Simulation summary

crystal & case & functional & remark & result \\
\hline
SiHI2 adsorbed on Ni-terminated δ-Ni2Si(100) (axes b < a < c) precovered with 5.7 Cl per nm² & supercell area of 1.05 nm² & rev-vdW-DF2 & - & shortest interfacial I–Ni bond, adsorbate I to surface Ni 2.65 Å; shortest interfacial Si–Ni bond, adsorbate Si to surface Ni 2.23 Å; shortest interfacial H–Ni bond, adsorbate H to surface Ni 1.62 Å; largest I-Si bond length inside the adsorbate 2.65 Å; Si–H bond length in the adsorbate 1.62 Å \\
amorphous Hf2Si2O5N2 & reaction Si-O + H2 → Si-H + H-O of one molecule with one Si-O bond, at one 1.63 Å bond picked as typical, with the attacked Si bonded to 1 O and 3 N, and the leaving O to 2 Si at an angle of 132° to the bond & PBE0-D3(BJ) on r2SCAN+rVV10 geometries & the same calculation in r2SCAN+rVV10 missed its lab check on reaction energies; a learned potential made the glass; the search is unsure in glasses with a metal; the attacked bond doesn't fully break & energy of the product minus that of the free molecule plus the empty glass 1.63 eV \\